Calculated properties

| compound | case | method | remark | result |
|---|---|---|---|---|
| SiH2(SiH3)-H + HF + H3O⁺ (aq), Si-H bond cleavage (Si cluster) | with 3 extra waters treated explicitly, 1 mol L⁻¹ preassembled etchant, direct pathway involving no adduct | PBE0-D3(BJ)/SMD//B3LYP-D4 | this method missed its lab check | Gibbs free energy of the reactant complex relative to the separated reactants at 25 °C 29.1 kJ mol⁻¹; Gibbs energy of activation Δ‡G from separated reactants (silicon–fluorine bond formation, silicon–hydrogen bond cleavage and 3 hydrogen transfers, T = 25 °C) 95.5 kJ mol⁻¹; Gibbs free energy of the product complex relative to the separated reactants at 25 °C -27.8 kJ mol⁻¹ |
| freestanding HfO2 membrane with (100) faces and 4 cation layers, derived from the centrosymmetric Pbcn polymorph | bare slab, Miller indices for a 4.9 × 5.7 × 5.2 Å cell | PBEsol on r2SCAN+rVV10 geometries | not checked against measurements; it may have no barrier to the lower form; only metastable | surface energy per unit area (mean of both faces) 1.93 J/m^2; ΔE vs. bulk monoclinic (P21/c) 1027.0 meV per cation; magnitude of the vacuum-level step across the film 0.00 eV |
| amorphous Ga-Zn oxide (Ga:Zn = 1:5) | O atom (neighbours Ga at 1.85 Å (which has 4 O), Zn at 1.91 Å (4 O), Zn at 1.98 Å (3 O); 2.44 Å from the defect) at an O vacancy (charge 0; the missing O was bonded to 1 Ga and 3 Zn; nearest metals Zn at 1.3 Å, Zn at 1.6 Å, Zn at 1.8 Å, Ga at 2.3 Å and Zn at 3.3 Å), 1 eV broadening, energy scale calibrated to ZnO's measured peak | r2SCAN with a full core hole | not checked against measurements; a learned potential made the glass | O K-edge absorption intensity at the top of peak 1 of 2 (as a cross section) 1.17 Mb; O K-edge XAS intensity at the top of peak 2 of 2 (as a cross section) 0.45 Mb |
| grain-boundary N in fcc Cu (Σ13 symmetric tilt, plane (510), axis [001]) | interstitial solute, N/A = 3.07 nm⁻² | DFT-r2SCAN | - | minimum N-Cu distance 1.87 Å; net Bader charge of the N solute atom -1.26 e; additional expansion perpendicular to the boundary plane vs. the clean boundary 0.13 Å |